Crystal, Space group, Case, Theory, Remark, Isotropic HFCC of gold-197 [MHz], b(¹⁹⁷Au) (A∥ = A_iso + 2b) [MHz]
4H-SiC, P63mc, "Au on Si's site, 4H polytype, charge +1, spin 1, on the hexagonal site of Si, about Cs symmetry, nucleus: Au with 4 C at 2.09 to 2.14 Å, part of the defect, 2.14 Å from the atom with the most spin", r2SCAN on HSE06 geometries, "transition-metal guests' couplings missed their lab check; the ground state is unsure; the orbital term is left out, and may be large", -74.1, -9.45
diamond cubic Si, Fd-3m, "Au on Si's site next to In on Si's site, charge 0, spin 1, about C3v symmetry, nucleus: Au with 3 Si at 2.40 to 2.41 Å and 1 In at 2.75 Å, part of the defect and with the most spin", r2SCAN on HSE06 geometries, "transition-metal guests' couplings missed their lab check; the ground state is unsure; the orbital term is left out, and may be large", -44.2, -9.54
diamond (C), -, "substitutional Au, charge -1, spin 1, about C3v symmetry, nucleus: Au with 6 C at 1.89 to 2.54 Å, part of the defect and with the most spin", r2SCAN on HSE06 geometries, "transition-metal guests' couplings missed their lab check; the orbital term is left out, and may be large", -64.8, -17.9
HfZrO4, Pc, "Au on Hf's site, polar orthorhombic phase, Hf and Zr in alternate (001) planes, charge -2, spin 1/2, about C1 symmetry, nucleus: Au with 4 O at 2.09 to 2.24 Å, part of the defect and with the most spin", HSE, "transition-metal guests' couplings missed their lab check; the orbital term is left out, and may be large", -201, -26.0